Simulation summary

| compound | space group | theory | highest polar longitudinal optical phonon frequency [1/cm] |
|---|---|---|---|
| VCoGe | F-43m | r2SCAN | 378 |
| Au<sub>2</sub>(Se<sub>2</sub>O<sub>5</sub>)(SeO<sub>3</sub>)<sub>2</sub> | C2/c | r2SCAN | 914 |